First-principles data

| formula | system | method | remark | binding energy of H relative to a free H atom (positive if bound), Fermi level at the VBM of amorphous InGaZnO₄ [eV] | E_bind of H (isolated-atom reference, positive = stable against loss of the atom), EF at mid-gap of amorphous InGaZnO₄ [eV] | binding energy of H relative to a free H atom (positive if bound), Fermi level at the CBM of amorphous InGaZnO₄ [eV] |
|---|---|---|---|---|---|---|
| defect complex of an oxygen vacancy and an added hydrogen atom near the a-SiO₂/a-InGaZnO₄ heterointerface (model 2) | a-InGaZnO₄ side of interface 1, d = 1.2 Å | r2SCAN | one site in one model; the defect moves or rebonds away from this site; a lower state of another sort isn't counted; an unsure charge correction; a lower structure may be missing; the passivant doesn't stay bonded at the defect; its depth differs with its charge; not checked against measurements | 4.33 | 3.58 | 2.82 |